ordered Zr$_{0.5}$Ti$_{0.5}$N (space group P4/mmm), (110)-oriented surface, 8.8 Å thick layer | vdW-DF | density of states within about 0.2 eV of the Fermi energy: 0.429 states/eV per atom
B1 ZrN, (110)-oriented surface, 9.6 Å thick layer | DFT (PBEsol) | E$_{surf}$: 2.82 J/m^2
TaW$_{2}$Mo (space group Cmm2) | DFT (PBE) | density of states within about 0.2 eV of the Fermi energy: 0.388 states/eV per atom | average electron speed at the Fermi level: 7.364 10⁵ m/s
ordered SnS$_{0.5}$Te$_{0.25}$Se$_{1.25}$ (space group Pm) | PET-OMAD-S (machine-learned potential) (remark: doubtful: it includes the strain energy of another functional's geometry) | mixing energy relative to Sn$_{2}$SSe$_{3}$ and Sn$_{2}$STe$_{3}$ in the P2/m structure: 8.822 meV per atom
Ru, (0001) film, about 11 Å thick, with Ir for the outermost Ru | optB88-vdW | calculated bandgap: 0.00 eV
Bi2O2S (space group I4/mmm), (100) surface, 5.7 Å film | DFT (PBE) (remark: doubtful: it includes the strain energy of another functional's geometry) | E$_{surf}$: 0.73 J/m^2
CsCl-type MnRh, (110)-oriented surface, 12.5 Å thick layer | DFT-LDA | magnetization M: 1.91 μB per atom
In, (110) slab, slab thickness of about 13 Å | DFT (PBEsol) | lattice parameter along the a axis: 3.721 angstrom | b: 5.262 angstrom | mean nearest-neighbour (NN) spacing: 3.181 angstrom | height difference Δz between the highest and lowest atoms: 10.34 angstrom